crystal	functional	alloy formation energy referenced to the Fm-3m phases of palladium and platinum [meV per atom]
L10 PdPt	DFT (r2SCAN)	-37.23